First-principles data

Q: What does ωB97M-V//ωB97X-D3(BJ) give for the gas-phase dissociative ionization e⁻ + BiBr2 → BiBr⁺ + Br + 2 e⁻ (remark: not checked against measurements)?
A: The thermochemical onset at 0 K is 10.23 eV.

Q: What does r2SCAN-D4//ωB97X-D3(BJ) give for the FeCl$_{2}$⁺ + CO + 2e⁻ channel in electron ionization of gas-phase FeCl$_{2}$(CO) (remark: not checked against measurements)?
A: The thermochemical onset at 0 K is 10.36 eV.

Q: What does PBE0-D3(BJ)//ωB97X-D3(BJ) give for the gas-phase ion-pair dissociation e⁻ + AlBrI$_{2}$ → AlI$_{2}$⁺ + Br⁻ + e⁻ (remark: not checked against measurements)?
A: The thermochemical onset at 0 K is 8.04 eV.

Q: What does PBE0-D3(BJ)//ωB97X-D3(BJ) give for the gas-phase dissociative ionization e⁻ + InMe(NMe2) → In(NMe2)⁺ + CH3 + 2 e⁻ (remark: not checked against measurements)?
A: The thermochemical onset at 0 K is 7.56 eV.

Q: What does PBE0-D3(BJ)//ωB97X-D3(BJ) give for gas-phase negative ion formation via e⁻ + InCl$_{2}$(NSi$_{2}$H$_{6}$) → InCl(NSi$_{2}$H$_{6}$) + Cl⁻ (remark: not checked against measurements)?
A: The thermochemical onset at 0 K is 0.21 eV.

Task: estimate the ωB97M-V//ωB97X-D3(BJ) result for the gas-phase dissociative ionization e⁻ + TaF4(OSiMe3) → TaF3(OSiMe3)⁺ + F + 2 e⁻ (remark: not checked against measurements).
Answer: thermochemical onset at 0 K 12.42 eV

Task: estimate the r2SCAN-D4//ωB97X-D3(BJ) result for dissociative electron capture by gaseous SO$_{2}$H$_{2}$ to give HSO$_{2}$⁻ and atomic hydrogen (remark: not checked against measurements).
Answer: thermochemical onset at 0 K 0.46 eV

Task: estimate the r2SCAN-D4//ωB97X-D3(BJ) result for the gas-phase dissociative ionization e⁻ + AsMe2(iPr) → AsMe2 + iPr⁺ + 2 e⁻ (remark: not checked against measurements).
Answer: thermochemical onset at 0 K 9.68 eV

Task: estimate the ωB97M-V//ωB97X-D3(BJ) result for the gas-phase dissociative electron attachment e⁻ + ZnMe2 → ZnMe + CH3⁻ (remark: not checked against measurements).
Answer: thermochemical onset at 0 K 3.13 eV

Task: estimate the PBE0-D3(BJ)//ωB97X-D3(BJ) result for gas-phase negative ion formation via e⁻ + CF$_{2}$Cl$_{2}$ → CFCl$_{2}$ + F⁻ (remark: not checked against measurements).
Answer: thermochemical onset at 0 K 1.51 eV

Q: What does B2GP-PLYP-D3(BJ)//ωB97X-D3(BJ) give for the gas-phase dissociative ionization e⁻ + GaH3(py) → GaH2(py)⁺ + H + 2 e⁻ (py: pyridine) (remark: not checked against measurements)?
A: The thermochemical onset at 0 K is 8.43 eV.

Q: What does r2SCAN-D4//ωB97X-D3(BJ) give for gas-phase negative ion formation via e⁻ + CHF$_{2}$Cl → CHFCl + F⁻ (remark: not checked against measurements)?
A: The thermochemical onset at 0 K is 1.61 eV.

Q: What does r2SCAN-D4//ωB97X-D3(BJ) give for the gas-phase dissociative electron attachment e⁻ + AlH(NEtMe2) → Al(NEtMe2) + H⁻ (remark: not checked against measurements)?
A: The thermochemical onset at 0 K is 2.31 eV.

Task: estimate the r2SCAN-D4//ωB97X-D3(BJ) result for the gas-phase dissociative ionization e⁻ + ZnMe(NC4H8) → Zn(NC4H8) + CH3⁺ + 2 e⁻ (ligand: pyrrolidino) (remark: not checked against measurements).
Answer: thermochemical onset at 0 K 13.12 eV

Q: What does ωB97M-V//ωB97X-D3(BJ) give for the gas-phase dissociative electron attachment e⁻ + MoCl2(OMe) → MoCl(OMe) + Cl⁻ (remark: not checked against measurements)?
A: The thermochemical onset at 0 K is 0.64 eV.

Q: What does ωB97M-V//ωB97X-D3(BJ) give for the gas-phase electron-impact dissociative ionization BFI + e⁻ → F⁺ + BI + 2e⁻ (remark: not checked against measurements)?
A: The thermochemical onset at 0 K is 23.04 eV.

Q: What does CCSD(T)//ωB97X-D3(BJ) give for the gas-phase ion-pair dissociation e⁻ + GeH$_{3}$F → GeH$_{3}$⁺ + F⁻ + e⁻ (remark: not checked against measurements)?
A: The thermochemical onset at 0 K is 10.01 eV.

Q: What does PBE0-D3(BJ)//ωB97X-D3(BJ) give for the gas-phase dissociative electron attachment e⁻ + Rh(acac) → Rh⁻ + acac (acac: acetylacetonato) (remark: not checked against measurements; a ground state's spin is unsure; an atom's spin-orbit lowering may be too small)?
A: The thermochemical onset at 0 K is 2.30 eV.

Task: estimate the B2GP-PLYP-D3(BJ)//ωB97X-D3(BJ) result for the gas-phase dissociative electron attachment e⁻ + AlH(OtBu) → Al(OtBu) + H⁻ (remark: not checked against measurements).
Answer: thermochemical onset at 0 K 0.89 eV

Task: estimate the r2SCAN-D4//ωB97X-D3(BJ) result for the gas-phase ion-pair formation e⁻ + ZnEt(nBu) → Zn(nBu)⁺ + C2H5⁻ + e⁻ (remark: not checked against measurements).
Answer: thermochemical onset at 0 K 9.84 eV

Q: What does r2SCAN-D4//ωB97X-D3(BJ) give for the gas-phase ion-pair formation e⁻ + AuMe(PMe3) → Au(PMe3)⁺ + CH3⁻ + e⁻ (remark: not checked against measurements)?
A: The thermochemical onset at 0 K is 8.85 eV.

Task: estimate the B2GP-PLYP-D3(BJ)//ωB97X-D3(BJ) result for the gas-phase electron-impact dissociative ionization CF$_{2}$ClBr + e⁻ → Br⁺ + CF$_{2}$Cl + 2e⁻ (remark: this method's mean absolute error is over its lab check's limit).
Answer: thermochemical onset at 0 K 14.32 eV

Task: estimate the ωB97M-V//ωB97X-D3(BJ) result for gas-phase negative ion formation via e⁻ + CH$_{2}$Cl$_{2}$ → CH$_{2}$Cl + Cl⁻ (remark: not checked against measurements).
Answer: thermochemical onset at 0 K -0.22 eV

Q: What does CCSD(T)//ωB97X-D3(BJ) give for the gas-phase dissociative ionization e⁻ + W(O)H → WH + O⁺ + 2 e⁻ (remark: not checked against measurements; some of this molecule's thresholds have a large triples correction)?
A: The thermochemical onset at 0 K is 20.68 eV.

Task: estimate the ωB97M-V//ωB97X-D3(BJ) result for the gas-phase dissociative ionization e⁻ + Ru(MeCp)2 → Ru(MeCp)⁺ + MeCp + 2 e⁻ (remark: not checked against measurements).
Answer: thermochemical onset at 0 K 11.41 eV

Task: estimate the PBE0-D3(BJ)//ωB97X-D3(BJ) result for the gas-phase dissociative ionization e⁻ + Al(vinyl)3 → Al(vinyl)2⁺ + C2H3 + 2 e⁻ (remark: not checked against measurements).
Answer: thermochemical onset at 0 K 10.08 eV

Task: estimate the r2SCAN-D4//ωB97X-D3(BJ) result for the gas-phase dissociative ionization e⁻ + AlMe2(O2CH) → AlMe(O2CH)⁺ + CH3 + 2 e⁻ (remark: not checked against measurements).
Answer: thermochemical onset at 0 K 9.87 eV

Task: estimate the B2GP-PLYP-D3(BJ)//ωB97X-D3(BJ) result for dissociative electron attachment to gas-phase MoO producing Mo⁻ and O (remark: not checked against measurements).
Answer: thermochemical onset at 0 K 4.89 eV

Q: What does PBE0-D3(BJ)//ωB97X-D3(BJ) give for the gas-phase dissociative ionization e⁻ + BMe2(iPr) → BMe(iPr)⁺ + CH3 + 2 e⁻ (remark: not checked against measurements)?
A: The thermochemical onset at 0 K is 10.17 eV.

Task: estimate the PBE0-D3(BJ)//ωB97X-D3(BJ) result for dissociative electron capture by gaseous AlF$_{2}$Br to give AlF$_{2}$⁻ and atomic bromine (remark: not checked against measurements).
Answer: thermochemical onset at 0 K 2.27 eV

Task: estimate the ωB97M-V//ωB97X-D3(BJ) result for the gas-phase dissociative ionization e⁻ + AlH2(NH3) → AlH2 + NH3⁺ + 2 e⁻ (remark: not checked against measurements).
Answer: thermochemical onset at 0 K 11.04 eV

Q: What does ωB97M-V//ωB97X-D3(BJ) give for the electron-induced ion-pair dissociation of gaseous BCl$_{2}$(NH$_{3}$) into NH$_{3}$⁺ and BCl$_{2}$⁻ (remark: not checked against measurements)?
A: The thermochemical onset at 0 K is 9.76 eV.